Relaxed structures from a DFT study of the gas-phase silylation MoHCp(CO)3 + SiH4 → MoH(SiH3)(CO)3 + CpH

They can include metastable forms and fragments. Learned potentials proposed many of the starting structures.

A free molecule (3 C, 4 H, 1 Mo, 3 O and 1 Si atoms, singlet), relaxed in ωB97X-D3(BJ):
12
pbc="F F F"
Mo 0.013 0.002 0.796
C 1.813 0.96 0.735
O 2.832 1.475 0.642
C -1.786 -0.963 0.795
O -2.782 -1.525 0.735
C 0.946 -1.736 1.095
O 1.487 -2.745 1.174
H 0.284 -0.562 -0.864
Si -0.521 0.937 -1.217
H 0.359 1.8 -2.045
H -0.898 1.685 0.164
H -1.748 0.672 -2.009

The products' complex (8 C, 10 H, 1 Mo, 3 O and 1 Si atoms, singlet), relaxed in ωB97X-D3(BJ):
23
pbc="F F F"
Mo 0.168 -0.295 -0.145
C -1.067 0.733 1.634
H -1.883 0.241 2.164
C 0.282 0.561 1.974
H 0.673 -0.072 2.77
C 1.074 1.364 1.058
H 2.155 1.494 1.087
C 0.152 1.998 0.183
H 0.465 2.717 -0.577
C -1.206 2.046 0.87
H -1.294 2.908 1.563
C 1.722 -1.396 0.591
O 2.578 -2.05 0.971
C -1.545 0.076 -1.198
O -2.501 0.22 -1.802
C 1.253 0.054 -1.795
O 1.868 0.324 -2.72
H -0.724 -1.728 0.205
Si -0.004 -2.453 -1.514
H 0.804 -2.439 -2.772
H -1.394 -2.743 -1.962
H -2.061 2.086 0.183
H 0.483 -3.646 -0.768
